{"formula": "CdMg2SeS2", "sg": "Cmc21", "case": "Al_i center", "xc": "r²SCAN+rVV10, against HSE06's band edges", "defect's donor level, below the conduction-band bottom [eV]": 0.41, "defect's acceptor level, above the valence-band top [eV]": 3.03, "defect's deepest level, from the nearer band edge [eV]": 1.63}